Calculated properties

a-InZnO (In:Zn = 1:2), O atom (of a hydroxyl; neighbours In at 2.18 Å (which has 6 O), In at 2.19 Å (6 O); H at 0.967 Å; 0.97 Å from the defect) at an O vacancy holding two H (charge +2; as one H on metal and a hydroxyl; the missing O was bonded to 2 In and 2 Zn; nearest metals Zn at 1.9 Å, In at 2.4 Å, Zn at 2.7 Å, In at 2.7 Å and Zn at 3.1 Å) by HSE06 on r2SCAN geometries (remark: such values missed their lab check; a learned potential made the glass) -> quadrupole coupling C_Q of ¹⁷O -6.48 MHz, field-gradient asymmetry η 0.70
4H-SiC, defect pair of Sc replacing Si and a C monovacancy, 4H polytype, charge -2, spin 1/2, on the hexagonal site of C and the quasi-cubic site of Si, about Cs symmetry, nucleus: Sc with 4 C at 2.18 to 2.95 Å, part of the defect and with the most spin by r2SCAN on HSE06 geometries (remark: transition-metal guests' couplings missed their lab check) -> isotropic ⁴⁵Sc hyperfine coupling a 47.2 MHz, axial ⁴⁵Sc hyperfine coupling b (A∥ = a + 2b) 27.6 MHz
(110) face of bare tantalum, ordered monolayer of the thiol C12H23F3S (R-SH → RS* + ½ H2, R = 12,12,12-trifluorododecyl), areal density 4.35 nm⁻², 1-molecule supercell by rev-vdW-DF2 -> number of gauche bonds in the tails 0 per cell, mean number of bonds to the surface 4 per molecule, mean bond length from the molecule's S to the surface's Ta 2.59 Å
AuAl2 (Fm-3m), Ca on Au's site by PBEsol on r2SCAN geometries (remark: not checked against measurements) -> solution energy (against bulk Ca and bulk Au) 3.38 eV
hydroxylated α-Al2O3(0001) surface bearing 15.3 bridging OH per nm², reaction O-H* + GeF4 → O-GeF3* + HF (first ligand exchange), cell area 1.37 nm² by rev-vdW-DF2//r2SCAN+rVV10 (remark: not checked against measurements) -> adsorption energy before reaction (negative if bound) -1.30 eV, reaction energy (from the separated reactants to the separated products) -0.35 eV, reaction energy (from the separated reactants to the separated products, at the best site found) -0.88 eV, reaction energy (from the separated reactants to the adsorbed products, before desorption) -0.95 eV, desorption energy of the gaseous product 0.59 eV
P21/c Hf0.5Zr0.5O2 with 12.5% of the cations replaced by La and 6.25% by W, fully relaxed Hf13Zr13La4W2O64 supercell, one special quasi-random structure by HSE06 on r2SCAN+rVV10 geometries (remark: not checked against measurements; the monoclinic phase is strongly distorted) -> calculated band gap (counting any defect levels) 4.1 eV
F-covered α-quartz SiO2(0001) at 9.7 F nm⁻², etch step (*O)2SiF2 + Cl(g) → (*O)SiClF2 + *O• (Cl• breaking the Si-O back bond, from the Si side), 1.44 nm² supercell by HSE06-D3(BJ)//r2SCAN+rVV10 with a ωB97M-V cluster correction (remark: not checked against measurements; without the halogen atom's spin-orbit coupling) -> adsorption energy before reaction (negative if bound) -0.16 eV, reaction energy (from the separated reactants to the product) 1.24 eV
a-InGaZnO (In:Ga:Zn = 1:2:1), O atom (neighbours Ga at 1.94 Å (which has 4 O), Ga at 2.12 Å (5 O), In at 2.15 Å (6 O), In at 2.30 Å (4 O); 2.18 Å from the defect) at an O vacancy with one H 3.5 Å away (charge -1; as H on metal; the missing O was bonded to 1 In and 2 Ga; the metals nearest to the vacant site are In at 1.5 Å, Ga at 1.7 Å, In at 2.6 Å, Ga at 2.9 Å and Ga at 3.2 Å) by r2SCAN ΔSCF (remark: not checked against measurements; a learned potential made the glass; metals trap two of the electrons, and in HSE06 such forms are almost never as stable as charge +1; without the cell's charged background, about 0.2 eV higher per unit of positive charge) -> core-level O 1s binding-energy shift (relative to its element's mean in the defect-free film) -1.26 eV